Computed values

compound & space group & functional & energy above the mixture of competing phases (RPA) [meV per atom] \\
\hline
trigonal HgSc₂B₃ & P3̄m1 & the RPA on the rivals' mixture (on r2SCAN's orbitals) & 32 \\
monoclinic Zr₅Sr₂N₈ & Cm & the RPA on the rivals' mixture (on r2SCAN's orbitals) & 38 \\
rhombohedral ordered Hf₀.₅Ti₀.₅N & R3̄m & the RPA on the rivals' mixture (on r2SCAN's orbitals) & 19 \\
Sn2GeO6 & P321 & the RPA on the rivals' mixture (on r2SCAN's orbitals) & 7 \\
monoclinic NbTaO₅ & Cm & the RPA on the rivals' mixture (on r2SCAN's orbitals) & 22 \\
Pt2ZnGa & P4/mmm & the RPA on the rivals' mixture (on r2SCAN's orbitals) & 26 \\
hexagonal Nb₄Ta₃N₈ & P6̄m2 & the RPA on the rivals' mixture (on r2SCAN's orbitals) & 115 \\
NiGe2 & Cmce & the RPA on the rivals' mixture (on r2SCAN's orbitals) & 86 \\
orthorhombic CuMgO₃H₃ & P2₁2₁2₁ & the RPA on the rivals' mixture (on r2SCAN's orbitals) & 36 \\
Ni3CdB2 & C2/m & the RPA on the rivals' mixture (on r2SCAN's orbitals) & 35 \\
tetragonal AlPt₈ & I4/mmm & the RPA on the rivals' mixture (on r2SCAN's orbitals) & -33 \\
monoclinic Pt₂Ni₄W₃ & C2/m & the RPA on the rivals' mixture (on r2SCAN's orbitals) & 24 \\
tetragonal Ta₂TiScC₃N & P4/nmm & the RPA on the rivals' mixture (on r2SCAN's orbitals) & 47 \\
tetragonal CaLi₂C₃ & I4/mmm & the RPA on the rivals' mixture (on r2SCAN's orbitals) & -13 \\
cubic AlZr₃C & Pm3̄m & the RPA on the rivals' mixture (on r2SCAN's orbitals) & 71 \\